Simulation summary

Task: estimate the DD-PBE0 on HSE06 geometries result for the H-C pair (H_i–C_Al) in sapphire (aluminum oxide) (charge -1, spin 1/2, about C1 symmetry, nucleus: Al with 6 O at 1.77 to 2.04 Å, 2.79 Å from the atom with the most spin) (remark: this charge is never the stable one; the isotropic part lacks core polarization).
Answer: a_iso(²⁷Al) 25.3 MHz and ²⁷Al anisotropic hyperfine constant b (A∥ = a + 2b) 2.04 MHz